Simulation summary

NaBC (P63/mmc), +1.5% biaxial strain in the (0001) plane; r²SCAN+D3(BJ)-ATM; low-frequency dielectric constant: 10.9
WTiMo2Te8 (Pmm2), at 1 GPa; r²SCAN+rVV10; calculated VBM–CBM gap: 0.00 eV
AuAt (F$\bar{4}$3m); LDA+SOC; formation energy from the elements: 0.30 eV per atom
V$_{2}$WSi$_{6}$ (C222); rev-vdW-DF2 (remark: doubtful: it includes the strain energy of another functional's geometry); formation energy from the elements: -0.36 eV per atom
IrPtCu$_{2}$ (P4mm); WC; near-Fermi-level density of states (DOS, window half-width ≈ 0.2 eV): 0.999 states/eV per atom; ⟨v$_{F}$⟩: 3.183 10⁵ m/s
SnSi$_{3}$ (Cmcm), biaxially strained by -1.5% in the (100) plane; TASK; near-Fermi-level density of states (DOS, window half-width ≈ 0.2 eV): 0.155 states/eV per atom
Li$_{3}$Ta$_{2}$BiO$_{9}$ (P$\bar{3}$m1); vdW-DF-C09 (remark: doubtful: it includes the strain energy of another functional's geometry); formation energy from the elements: -2.17 eV per atom
HfNbMo (Imma); PBEsol; formation energy from the elements: -0.09 eV per atom
Ag$_{2}$ZnSiS$_{4}$ (I$\bar{4}$); r2SCAN; crystallographic density D$_{x}$: 4.371 g cm⁻³; average nearest-neighbour interatomic distance: 2.268 angstrom; lattice parameter a: 5.706 angstrom; c-axis length: 10.21 angstrom; mean interatomic distance between sulfur and its 4 nearest neighbouring atoms: 2.399 angstrom; vs measured: Ag2ZnSiS4 (monoclinic, Pc): density 4.366 g/cm³ (calculated from X-ray cell)
NaAlP$_{2}$S$_{6}$ (C2); PET-MAD-S 1.6+D3(BJ) (machine-learned potential); polycrystalline shear modulus in the Voigt-Reuss-Hill approximation: 17.94 GPa; isotropic Young's modulus in the Voigt–Reuss–Hill (VRH) scheme: 44.89 GPa; highest Γ-point phonon frequency of the simulation cell: 545.1 cm⁻¹; Poisson's ratio from the Hill-averaged bulk and shear moduli: 0.251
Zr$_{2}$CN (P3m1); rev-vdW-DF2; mean atomic volume: 12.5 Å3/atom
Ga$_{3}$AsSb$_{2}$ (Cmc2$_{1}$); PBEsol; calculated VBM–CBM gap: 0.00 eV
Y2Sc2AlN5 (Immm); HLE16; hole effective mass (harmonic mean over directions): 0.427 m0
ZrPtNiZn (Imm2); r²SCAN+rVV10; mean atomic volume: 15.2 Å3/atom
palmierite-type Ba$_{3}$Nb$_{2}$O$_{8}$, biaxially strained by -1% in the (10$\bar{1}$0) plane; HSE06; calculated VBM–CBM gap: 6.17 eV
ScCo$_{3}$Al$_{2}$ (P4/mmm); SevenNet-0 (machine-learned potential); formation energy from the elements: -0.50 eV per atom
As$_{4}$O$_{7}$ (P$\bar{1}$); rev-vdW-DF2 (remark: doubtful: it includes the strain energy of another functional's geometry); formation energy from the elements: -1.21 eV per atom
La2AlInO6 (R-3); r2SCAN; highest Γ-point phonon frequency of the simulation cell: 705.0 cm⁻¹
cubic lutetium dihydride, under +1.5% shear between [001] and [110]; r2SCAN; near-Fermi-level density of states (DOS, window half-width ≈ 0.2 eV): 0.181 states/eV per atom; ⟨v$_{F}$⟩: 7.685 10⁵ m/s; ħω_p (directional average): 5.262 eV; direction-averaged ρλ: 13.94 10⁻¹⁶ Ω m²; total energy per atom referenced to zero strain: 0.614 meV/atom; shearing stress: 1.270 GPa
Cr$_{2}$O$_{3}$ (chromium(III) oxide) (R$\bar{3}$c); r²SCAN+rVV10 (remark: not the ground state); largest on-site spin moment: 2.930 μ_B; vs measured: ordered moment 2.8 μB (corundum, for Cr, neutron diffraction)
NbSi$_{4}$C$_{2}$Ge$_{3}$ (Imm2); PBEsol; mean atomic volume: 16.3 Å3/atom
Cs$_{2}$K$_{2}$Mg$_{4}$Sb$_{3}$As (I4mm); ωB97X; alloy formation enthalpy from the P4mm parent compounds CsKMg$_{2}$Sb$_{2}$ and CsKMg$_{2}$As$_{2}$: 12.10 meV/atom
PdAgO$_{2}$ (Pmna); PBEsol; mean atomic volume: 13.3 Å3/atom
Ge$_{2}$N$_{2}$O (Cmc2$_{1}$), biaxially strained by +0.8% in the (001) plane; DD-RSH-CAM; calculated VBM–CBM gap: 5.67 eV
Cd$_{4}$HgS$_{3}$Te$_{2}$ (R3m), under +2.25% shear between [11$\bar{2}$0] and [1$\bar{1}$00]; PBEsol (remark: without LO-TO splitting); highest Γ-point phonon frequency: 284 cm⁻¹
SnPbGe$_{4}$S$_{2}$Te$_{4}$ (Cm); sX-LDA (remark: doubtful: it includes the strain energy of another functional's geometry); alloy formation enthalpy from the P3m1 parent compounds SnGe$_{2}$STe$_{2}$ and PbGe$_{2}$STe$_{2}$: -1.727 meV/atom
Sb4O2S2TeSe (Cm), +1% uniaxial strain along [010]; r²SCAN+D3(BJ); largest S–ligand distance in the first coordination shell: 2.434 angstrom; strain averaged over the two transverse directions: -0.177 %
MgSc$_{2}$SnO$_{6}$ (R3); rigid-ion Morse (force field); single-crystal elastic constant C44: 88.85 GPa; Poisson's ratio from the Hill-averaged bulk and shear moduli: 0.289; longitudinal wave velocity of the polycrystalline aggregate: 7.919 km/s; S-wave velocity of the polycrystalline material: 4.310 km/s; Θ$_{D}$ (elastic): 632.5 K
KBaSb (F$\bar{4}$3m); DD-r²SCANH; calculated VBM–CBM gap: 2.21 eV
Zn$_{2}$NF (zinc nitride fluoride) (I4$_{1}$/amd); r2SCAN; mean atomic volume: 11.0 Å3/atom
Al$_{2}$NP (Pmn2$_{1}$), at 6 GPa; r2SCAN; mean atomic volume: 14.0 Å3/atom
Ag$_{6}$Al (C2/m); GFN1-xTB (tight binding) (remark: doubtful: it relaxed to a cell whose proportions differ from the given one's by over 8%); polycrystalline shear modulus in the Voigt-Reuss-Hill approximation: 21.70 GPa; isotropic Young's modulus in the Voigt–Reuss–Hill (VRH) scheme: 60.49 GPa; Poisson's ratio from the Hill-averaged bulk and shear moduli: 0.394; longitudinal wave velocity of the polycrystalline aggregate: 3.781 km/s; S-wave velocity of the polycrystalline material: 1.584 km/s; Θ$_{D}$ (elastic): 201.7 K